Calculated properties

orthorhombic Ba₂SiO₄, B_Si, 1 in 4 by r²SCAN => substitutional energy 4.1 eV
K3BAs2 in C2/c, P substituting for As, 1 in 8 by vdW-DF2 (remark: doubtful: it includes the strain energy of another functional's geometry) => substitutional energy -0.4 eV
Ba₂AgIn₂ in #12, Cd_In (3-fold site), 1 in 12 by rev-vdW-DF2 (remark: doubtful: it includes the strain energy of another functional's geometry) => substitutional energy 0.3 eV
V2IrCoGe2 in Pm, Ni substituting for Ir (site 3 of 4), 1 in 8 by HSE06 (remark: doubtful: it includes the strain energy of another functional's geometry) => substitutional energy 1.5 eV
Y₃ZrO in #166, Hf_Zr, 1 in 7 by r²SCAN+D3(BJ)-ATM (remark: doubtful: it includes the strain energy of another functional's geometry) => substitutional energy 0.2 eV
Ba₂AgZn₃Sb₄ in #21, Pb_Sb (site 1 of 3), 1 in 12 by PBEsol => substitutional energy 0.4 eV
Nb₃Se₄ in #176, Te_Se (6-fold site), 1 in 24 by LDA (remark: doubtful: it includes the strain energy of another functional's geometry) => substitutional energy 1.4 eV
ZrCuGe₂ in #129, As_Ge (4-fold site), 1 in 16 by GAM (remark: doubtful: it includes the strain energy of another functional's geometry) => substitutional energy 0.0 eV
cation-ordered rock-salt Li₃NbO₄, Ni_Li, 1 in 12 by r²SCAN => substitutional energy 3.9 eV
Pd₁₃Ag₃ in #38, Cu_Pd (site 5 of 7), 1 in 26 by SevenNet-0 (machine-learned potential) => substitutional energy -0.1 eV
Ta2Co in I4/mcm, Pb substituting for Co, 1 in 8 by PET-OMat-S (machine-learned potential) => substitutional energy 3.1 eV
CaSnO₃ in #148, Si_Sn, 1 in 8 by r²SCAN+rVV10 => substitutional energy -2.1 eV
ordered HfS₀.₅Te₁.₅ in #6, P_Te (site 2 of 3), 1 in 12 by BEEF-vdW => substitutional energy 0.7 eV
Al₃NP₂ in #44, C_N, 1 in 9 by OFR2 (remark: doubtful: it includes the strain energy of another functional's geometry) => substitutional energy 2.9 eV
InGa₂N₃ in #31, Pb_In, 1 in 4 by SevenNet-0 (machine-learned potential) => substitutional energy 1.7 eV
AlAs in #136, Se_As, 1 in 16 by WC (remark: doubtful: it includes the strain energy of another functional's geometry) => substitutional energy 0.4 eV
BeSnPAs in I212121, Nb substituting for Sn, 1 in 8 by HSE06 (remark: doubtful: it includes the strain energy of another functional's geometry) => substitutional energy 1.0 eV
chalcopyrite silver indium selenide in I-42d, No. 122, Be replacing Ag, site fraction 1/8 by r²SCAN => substitutional energy 0.1 eV
orthorhombic InS in Pnnm, Ag substituting for S, 1 in 16 by HSE06 (remark: doubtful: it includes the strain energy of another functional's geometry) => substitutional energy 3.9 eV
Ag3PS4 in Pmn21, Mg substituting for P, 1 in 4 by PBEsol => substitutional energy 0.7 eV
Ni₃ZnO₇ in #148, S_O (next to 3 Ni), 1 in 28 by LDA (remark: doubtful: it includes the strain energy of another functional's geometry) => substitutional energy 1.2 eV
AsS₂ in #4, Ge_S (site 1 of 8), 1 in 16 by r²SCAN+rVV10 => substitutional energy 1.9 eV
hexagonal TaSi₂, Re_Ta, 1 in 18 by PET-OMat-S (machine-learned potential) => substitutional energy 0.7 eV
3C-GaP, Br_P, 1 in 16 by LDA (remark: doubtful: it includes the strain energy of another functional's geometry) => substitutional energy 1.9 eV
Ta2SnO6 in C2/c, Cr substituting for Ta, 1 in 8 by r²SCAN (remark: doubtful) => substitutional energy 5.0 eV
La₂Pt₄PdGa₃ in #21, Sn_Ga (8-fold site), 1 in 9 by PET-OMAD-S (machine-learned potential) => substitutional energy -0.2 eV
K2HF in P4/mmm, Cs substituting for K (next to 4 F and 2 H), 1 in 16 by r²SCAN => substitutional energy 0.3 eV
MgPb2Se3 in P-3m1, Br substituting for Se (site 3 of 4), 1 in 18 by SevenNet-l3i5 (machine-learned potential) => substitutional energy -0.4 eV
Fe₁₁Si in #12, Co_Fe (site 1 of 5), 1 in 33 by optPBE-vdW (remark: doubtful: it includes the strain energy of another functional's geometry) => substitutional energy 0.0 eV
NaBiZr₂O₆ in #146, S_O (4-fold site), 1 in 18 by r²SCAN+D3(BJ) => substitutional energy 2.8 eV
Mo₄Al₃ in #139, W_Mo (next to 6 Al and 8 Mo), 1 in 20 by PBEsol => substitutional energy 0.2 eV
rock-salt HfC in Fm-3m, Rh substituting for Hf, 1 in 16 by PET-OMat-S (machine-learned potential) => substitutional energy 4.2 eV